* Bi<sub>3</sub>InCa<sub>2</sub> (No. 15): r²SCAN+rVV10 5s-projected electron count per In site in the occupied bands 1.5, band center ε_5s − E<sub>F</sub> of occupied In states -4.74 eV, 5p-projected electron count per In site in the occupied bands 1.8, 6s-projected electron count per Bi site in the occupied bands 1.8, band center ε_6s − E<sub>F</sub> of occupied Bi states -10.76 eV, 6p-projected electron count per Bi site in the occupied bands 3.8
* TaZrS<sub>4</sub> (No. 10): r²SCAN+rVV10 ρλ along the worst axis 206 ×10⁻¹⁶ Ω m²
* LaY2Se3 (P-3m1): r²SCAN+rVV10 average Bader volume of La 23.7 Å3, average Bader volume of Y 16.0 Å3, average Bader volume of Se 31.5 Å3
* Li2CoCl4 (P2/m): r²SCAN+U shifted to the HSE06 gap absorption threshold for vertical transitions at α = 1 μm⁻¹ 4.84 eV, calculated excess of the optical onset over the energy gap 0.50 eV, absorption threshold for vertical transitions at α = 10 μm⁻¹ 5.85 eV, α<sub>dir</sub>(589 nm) 0.00 per μm, photovoltaic efficiency limit of a 0.5 μm film from direct optical transitions 0.0 %